First-principles data

transition-state theory on optB88-vdW//r²SCAN+rVV10 run on amorphous SiO2 film surface with an areal OH density of 4.1/nm², reaction O-H* + Ru(dmbd)(CO)3 → O-Ru(CO)3(dmbd·H)* (Ru(dmbd)(CO)3 = tricarbonyl(2,3-dimethylbutadiene)ruthenium) at a full inhibitor layer of acetic acid (bound by AcOH + OH* → C2H3O2* + H2O; 3.4 per nm²), less one molecule per cell,, 1.45 nm² cell, gas at 10 Pa (remark: not checked against measurements; one patch of a glass that a learned potential made; the product can fall back, so it assumes a further step that takes 1 s; the slab has a lower form; with estimated vibrations) finished: log10 of the net rate per site in s⁻¹, ignoring competing reactions (150 °C) = -6.6, log10 of the net rate per site in s⁻¹, ignoring competing reactions (250 °C) = -8.1, log10 of the net rate per site in s⁻¹, ignoring competing reactions (350 °C) = -9.2
transition-state theory on HSE06-D3(BJ)//r²SCAN+rVV10 run on amorphous HfO2 film surface with an areal OH density of 6.7/nm², reaction O-[C3H7Cl2Si]* + Hf(NMe2)4 → O-Hf(NMe2)3* + [C3H7Cl2Si]NMe2* (Hf(NMe2)4 = tetrakis(dimethylamido)hafnium) at a full inhibitor layer of trichloro(propyl)silane (bound by Si(nPr)Cl3 + H* → SiC3H7Cl2* + HCl; 2.5 per nm²), 1.19 nm² cell, gas at 10 Pa (remark: not checked against measurements; one patch of a glass that a learned potential made; other bonds change too; with estimated vibrations) finished: log10 of the net rate per site in s⁻¹, ignoring competing reactions (150 °C) = -30.8, log10 of the net rate per site in s⁻¹, ignoring competing reactions (250 °C) = -26.2, log10 of the net rate per site in s⁻¹, ignoring competing reactions (350 °C) = -23.0